* wurtzite ZnO in P63mc, V on Zn's site, charge +3: r2SCAN meta-GGA separation between the vanadium atom and each of its 4 nearest oxygen atoms 1.75 angstrom, longitudinal force constant ΦL(V–O) for the 4 O atoms nearest to V 22.9 eV/Å²
* gaseous Ni(PF3)2, name: bis(trifluorophosphine)nickel: ωB97M-V//ωB97X-D3(BJ) (remark: not checked against measurements) vertical electron affinity (VEA) 0.52 eV
* (0001) surface of ruthenium with every fcc hollow occupied by one hydrogen atom, C atom (in C4H10AlO; bonded to 3 H and C; one of 2 alike) of reacted AlMe2(OiPr) (split into C4H10AlO (on Ru) and CH4 (with H from the slab, with no bond to the surface)), coverage 0.99 per nm²: r²SCAN ΔSCF on r²SCAN+rVV10 geometries (remark: not checked against measurements; other products may be lower; the hole is probably overscreened in this small cell) core-level C 1s binding-energy shift (relative to C bonded to 3 H and C in gaseous AlMe2(OiPr), after adding the adsorbate-free surface's work function) -0.64 eV, final-state (screening) part of the C 1s shift (relative to C bonded to 3 H and C in gaseous AlMe2(OiPr), after adding the adsorbate-free surface's work function) -1.48 eV
* the reaction Si3H8* → SiH3SiH2SiH2* + H* on Mo/Si-terminated tetragonal MoSi2(110): harmonic transition-state theory on optB88-vdW//rev-vdW-DF2 (remark: the same calculation in rev-vdW-DF2 missed its lab check on barriers; an adsorbate has partly split; it probably has a faster way to split) log10 of the forward rate constant in s⁻¹ at 200 °C 4.8, log10 of the forward rate constant in s⁻¹ at 300 °C 6.3, log10 of the forward rate constant in s⁻¹ at 400 °C 7.4
* gas-phase reaction CuCl(N2) → CuCl + N2: a collision-limit estimate on r²SCAN-D4//PBE0-D3(BJ) (remark: not checked against measurements) log10 of the upper limit to the high-pressure-limit rate constant (s⁻¹) at 200 °C 1.2, log10 of the upper limit to the high-pressure-limit rate constant (s⁻¹) at 300 °C 3.9, log10 of the upper limit to the high-pressure-limit rate constant (s⁻¹) at 400 °C 5.8
* F/InP(110) with 12.2 F atoms nm⁻² adsorbed on the originally clean surface, reaction F(g) → F(surface), 1.47 nm² cell: r²SCAN+rVV10 (remark: this method missed its lab check on metals; a rebuilt layer, which a real surface needn't reach) mean ΔE_rxn from zero up to this coverage -4.40 eV
* bare W(110) surface, reaction Ru(tmm)(CO)3 → Ru(tmm)(CO)2* + CO* (Ru(tmm)(CO)3 = tricarbonyl(trimethylenemethane)ruthenium), 1.13 nm² cell: rev-vdW-DF2//r²SCAN+rVV10 (remark: r2SCAN+rVV10 missed its lab check on barriers; the adsorbed molecule has a nearly broken bond) activation barrier from the adsorbed state 0.41 eV
* a single Al adatom on bare MgO(100), unreacted with the surface: DFT (PBEsol) (remark: the same calculation in r2SCAN+rVV10 missed its lab check) adsorption energy relative to the isolated gas-phase atom (positive = exothermic) 1.41 eV
* half-Heusler MgCuBi in F-43m, r2SCAN structure: HSE06 + Boltzmann transport with a constant mean free path (remark: not checked against measurements) Δρ⊥/ρ0 (orbital, averaged over three axes, Bλ = 100 T·nm) 1.8 %, Δρ⊥/ρ0 (orbital, averaged over three axes, Bλ = 1000 T·nm) 67 %, longitudinal Lorentz-force magnetoresistance Δρ/ρ0 (three-axis mean, B × mean free path = 100 T nm) 1.4 %, longitudinal Lorentz-force magnetoresistance Δρ/ρ0 (three-axis mean, B × mean free path = 1000 T nm) 23 %
* α-cristobalite SiO2(101) with 4.9 single silanols per nm², C atom (in CH3; bonded to 3 H, and to O of the surface) of reacted CH2 (turned into CH3 (with H from the slab, on O)), coverage 0.61 per nm²: HSE06 ΔSCF on r²SCAN+rVV10 geometries (remark: its lab check passed, but had no case like this; other products may be lower) C 1s BE (vs. E_vac of the adsorbate-free surface, one-point calibration to experiment) 292.41 eV
* bixbyite In2O3, interstitial oxygen, charge +1, spin 1/2, about C1 symmetry, nucleus: In with 5 O at 2.07 to 2.20 Å, 2.92 Å from the atom with the most spin: DD-PBE0 on HSE06 geometries ¹¹⁵In nuclear quadrupole coupling constant -136 MHz, site spin magnetisation (Voronoi-cell integration) 0.002 electrons
* perovskite SrTiO3, (110) film at -0.5% biaxial strain, space group Cm, pseudocubic axes a ≤ b: PBEsol on r²SCAN+rVV10 geometries (remark: this method missed its lab check; its symmetry isn't settled) ion-clamped dielectric constant in the a direction 6.30, ε∞ (E ∥ b) 6.30, high-frequency dielectric constant along c 6.31
* an adlayer of N(CH3)2 on Si-terminated Mo5Si3(110), 1.01 nm² cell: RPBE//rev-vdW-DF2 (remark: not checked against measurements; a forced packing, past saturation) average formation energy ΔE_form per adsorbed species at 7.0 adsorbates/nm², with gaseous CH4, NH3 and H2 as references 3.62 eV
* oxygen vacancy (V_O) in amorphous indium gallium zinc oxide with In:Ga:Zn = 4:1:1, 174-atom sample no. 7, Fermi level at the conduction band minimum, against ½O2: HSE06 (relaxed in HSE06) (remark: a learned potential made the glass; not checked against measurements; corrected for the glass's own relaxation) site-minimum formation energy, charge 0 2.45 eV
* bare Cu(111) surface, reaction AlMe3 → C3H8Al* + H* (by C-H scission; AlMe3 = trimethylaluminium), 0.88 nm² cell: r²SCAN+rVV10 C–H separation at the saddle point for the bond that breaks 1.67 angstrom, lower bound on the saddle-point imaginary frequency 1046 cm-1, ZPE correction to the transition-state energy, relative to the separated reactants -0.15 eV
* 180° domain wall on (010) in ferroelectric orthorhombic Pca2_1 ZrO2 with N substituted for O at the wall, with the tetragonal pattern reversed and the polar layers in register, which is locally Pbca, charge -1, defect at (0.25, 0.25, 0.25) of the non-polar parent's cell, 4-fold O site, one defect per 54 Å² of wall, wall moving with oxygen crossing the cation plane: r²SCAN+rVV10 (remark: not checked against measurements) DW migration barrier, defect-free, same wall area 0.656 eV
* reaction Ir(acac)(CO)2* + O* → Ir(acac)(CO)* + CO2* on Ir(111), acac: acetylacetonate: harmonic transition-state theory on RPBE//rev-vdW-DF2 (remark: the saddle is only one stage's, and another may be higher; DFT didn't follow the whole path) log10 of the forward rate constant in site⁻¹ s⁻¹ at 200 °C and unit coverages -9.9, log10 of the forward rate constant in site⁻¹ s⁻¹ at 300 °C and unit coverages -6.1, log10 of the forward rate constant in site⁻¹ s⁻¹ at 400 °C and unit coverages -3.4, log10(k_rev/s⁻¹) at 300 °C, per site at unit coverages -8.4
* a-InGaO (In:Ga = 1:5), Ga atom (neighbours O at 1.78, 1.84 and 1.87 Å; nearest metal In at 2.67 Å; 2.27 Å from the defect) at an O vacancy holding one H (charge 0; as H on metal; the missing O was bonded to 1 In and 2 Ga; nearest metals In at 1.9 Å, Ga at 2.0 Å, Ga at 2.3 Å, Ga at 3.2 Å and Ga at 3.6 Å): r2SCAN meta-GGA (remark: a learned potential made the glass; this form is never the stable one in HSE06) site-projected s spin magnetisation (PAW sphere) 0.059 electrons, atomic p spin population (PAW sphere) 0.089 electrons, on-site d spin population (PAW sphere) 0.013 electrons
* near-interfacial V_O in an amorphous Al2O3/In3GaZn2O8 bilayer, both layers amorphous, 1.4 Å into the amorphous Al2O3 from interface 2, total charge 0, reaction: the O vacancy + H2 → 2 H on its cations: HSE06 + transition-state theory with a kT/h prefactor (remark: one path at one site in one model; not checked against measurements) log10(k_rev/s⁻¹) with zero-point energy correction at 125 °C -14.7, log10(k_rev/s⁻¹) with zero-point energy correction at 400 °C -3.2
* gaseous Se(SH), name: (sulfanyl)selenium: binary-encounter-Bethe (BEB) theory on Hartree-Fock orbitals with an ωB97M-V threshold (remark: not checked against measurements) peak value of the total electron ionisation cross-section Q_ion 8.15 Å², electron energy at the peak of the ionisation cross section 59 eV
* hydrolysis of the Si–O bond of Si(CH3)2(OH)-OSiH3 (a low-k organosilicate cluster model) in aqueous solution, 3 further explicit waters, in pure water, associative path: r²SCAN-D4/SMD//B3LYP-D4 (remark: this method missed its lab check; in ωB97M-V/SMD it lies below a neighboring minimum, so is no barrier from that side) ΔG(separated reactants → TS1) for Si-O formation with 2 H transfers at 25 °C 103.2 kJ/mol, G(TS2) − ΣG(isolated reactants) for Si–O bond breaking with 2 H transfers at 25 °C 113.0 kJ/mol
* GaAs (F-43m) with Ge on 1.56% of the Ga sites (3.4×10²⁰ cm⁻³), periodic array of neutral dopants, at the undoped r2SCAN lattice: r2SCAN meta-GGA (remark: not checked against measurements) Δ_SOC(EF − EC) for the undoped host with rigid bands at the same electron concentration n -0.001 eV
* a-In–Ga–Zn–O with cation ratio In:Ga:Zn = 2:1:3, O atom (bonded to 1 Ga and 3 Zn; 3.75 Å from the defect) at interstitial H (charge -1; as H on metal; nearest metals Ga at 1.6 Å, Ga at 2.0 Å, Zn at 2.6 Å, Zn at 3.1 Å and In at 3.3 Å): HSE06 on r²SCAN geometries (remark: such values missed their lab check; a learned potential made the glass; usually not the lowest form at this charge) NQCC C_Q for ¹⁷O -2.54 MHz
* the first transition state in the aqueous cleavage of the Si-C bond of SiF3-CH2CH2SiH3 (a cluster model of SiC or SiCO) by water, 3 further explicit waters, in pure water, associative path; at this point: Si-O forms and 2 H transfers: ωB97M-V/SMD//B3LYP-D4 Wiberg bond index of the Si–C bond to the leaving group 0.74, IAO partial charge of the central Si 1.92 e, partial charge on the leaving carbon from intrinsic atomic orbital analysis -0.73 e, Wiberg bond order (WBO) of the forming silicon–oxygen bond 0.51